Formula & Symmetry & Case & Method & Remark & Result \\
\hline
(112̄0)-oriented AlN₂Y surface & P3m1, no. 156 & t_film = 6.9 Å & GGA-PBEsol & - & mean distance to the nearest neighbour 1.965 Å; distance between the film's outermost nuclei 5.748 Å; shortest distance between two atoms 1.806 Å \\
(112̄0)-oriented InN surface & - & t_film = 5.4 Å & GGA-PBE & - & mean distance to the nearest neighbour 2.110 Å; distance between the film's outermost nuclei 3.669 Å; shortest distance between two atoms 2.082 Å \\
(112̄0)-oriented BaNa₉ surface & P6̄m2, no. 187 & t_film = 5.8 Å & GGA-PBE & - & mean distance to the nearest neighbour 3.695 Å; distance between the film's outermost nuclei 5.137 Å; shortest distance between two atoms 3.631 Å \\
(112̄0)-oriented Cd₂Se₂Te₃Zn₃ surface & R3m, no. 160 & t_film = 6.6 Å & GGA-PBE & - & mean distance to the nearest neighbour 2.577 Å; distance between the film's outermost nuclei 5.191 Å; shortest distance between two atoms 2.410 Å \\
GeSe₂Sn & P2₁/m, no. 11 & 2D sheet, number of layers: 2 & rev-vdW-DF2 & - & mean distance to the nearest neighbour 2.644 Å; height between the outermost atoms 19.81 Å; mean spacing of the layers 11.35 Å \\
(100)-oriented GeHfSi₃Ti surface & C2, no. 5 & t_film = 6.5 Å & GGA-PBE & - & mean distance to the nearest neighbour 2.597 Å; distance between the film's outermost nuclei 4.475 Å; shortest distance between two atoms 2.544 Å \\
C₂NbTa & - & (101̄0) thin film, ~8 Å thick, outermost C replaced by Si & GGA-PBEsol & - & mean distance to the nearest neighbour 2.255 Å; height between the outermost atoms 8.399 Å; distance from a replaced site to the nearest atom of the rest of the film 2.624 Å \\
LiNbO2 & P63/mmc & (11-20) surface, 7.2 Å film & r²SCAN & - & mean distance to the nearest neighbour 1.983 Å; distance between the film's outermost nuclei 5.719 Å; shortest distance between two atoms 1.939 Å \\
(010)-oriented GeN₄Si₂ surface & P2₁/m, no. 11 & t_film = 7.4 Å & GGA-PBEsol & - & mean distance to the nearest neighbour 1.708 Å; distance between the film's outermost nuclei 6.518 Å; shortest distance between two atoms 1.610 Å \\
(112̄0)-oriented GaInPSb surface & R3m, no. 160 & t_film = 6.4 Å & GGA-PBEsol & - & mean distance to the nearest neighbour 2.463 Å; distance between the film's outermost nuclei 4.885 Å; shortest distance between two atoms 2.308 Å \\
(112̄0)-oriented CGeSiSn surface & R3m, no. 160 & t_film = 5.6 Å & GGA-PBEsol & - & mean distance to the nearest neighbour 2.053 Å; distance between the film's outermost nuclei 4.721 Å; shortest distance between two atoms 1.778 Å \\
(001)-oriented AlCoRu surface & Cmcm, no. 63 & t_film = 4.2 Å & GGA-PBEsol & - & mean distance to the nearest neighbour 2.429 Å; distance between the film's outermost nuclei 2.512 Å; shortest distance between two atoms 2.294 Å \\
(100)-oriented BCT-OZn surface & - & t_film = 8.3 Å & GGA-PBEsol & - & mean distance to the nearest neighbour 1.892 Å; distance between the film's outermost nuclei 6.094 Å; shortest distance between two atoms 1.849 Å \\
CuCrBr4 & P2/m & sheet, 1 layer & rVV10 & - & mean distance to the nearest neighbour 2.564 Å; height between the outermost atoms 3.087 Å; lattice constant a 3.711 Å; lattice constant b 6.751 Å \\
beta-Sn & I41/amd & (001) surface, 8.7 Å film & r²SCAN & - & mean distance to the nearest neighbour 2.981 Å; distance between the film's outermost nuclei 7.405 Å; shortest distance between two atoms 2.941 Å \\
(001)-oriented MnSe surface & Fm3̄m, no. 225 & t_film = 7.9 Å & GGA-PBEsol & not the ground state & mean distance to the nearest neighbour 2.601 Å; distance between the film's outermost nuclei 5.612 Å; shortest distance between two atoms 2.577 Å \\
CdPtSb₃ & I4mm, no. 107 & 2D sheet, 1 layer thick & PBE+D3(BJ) & - & mean distance to the nearest neighbour 2.784 Å; height between the outermost atoms 5.544 Å; lattice constant a 3.797 Å \\
Co₂Fe & - & (0001) thin film, around 12 Å thick, {111} surface in the parent cubic setting, substitutional Pd on the outermost Co sites & GGA-PBE & doubtful & mean distance to the nearest neighbour 2.496 Å \\
3R-MoSSe & R3m & sheet, 3 layers & PBE+D3(BJ) & - & mean distance to the nearest neighbour 2.446 Å; height between the outermost atoms 15.67 Å; mean spacing of the layers 6.215 Å \\
RbInTe2 & I4/mcm & (101) surface, 8.5 Å film & r²SCAN & - & mean distance to the nearest neighbour 2.981 Å; distance between the film's outermost nuclei 7.013 Å; shortest distance between two atoms 2.633 Å \\
(010)-oriented Al₂Ti surface & Cmmm, no. 65 & t_film = 12.1 Å & GGA-PBEsol & - & mean distance to the nearest neighbour 2.707 Å; distance between the film's outermost nuclei 10.25 Å; shortest distance between two atoms 2.662 Å \\
(110)-oriented CoFeMnPt surface & P4mm, no. 99 & t_film = 6.0 Å & GGA-PBEsol & - & mean distance to the nearest neighbour 2.452 Å; distance between the film's outermost nuclei 4.264 Å; shortest distance between two atoms 2.300 Å \\
Hg2P3Cl & C2/c & (001) surface, 7.5 Å film & GGA-PBEsol & - & mean distance to the nearest neighbour 2.371 Å; distance between the film's outermost nuclei 7.176 Å; shortest distance between two atoms 2.108 Å \\
(101̄0)-oriented 4H-Ag surface & - & t_film = 9.9 Å & GGA-PBEsol & - & mean distance to the nearest neighbour 2.832 Å; distance between the film's outermost nuclei 8.805 Å; shortest distance between two atoms 2.792 Å \\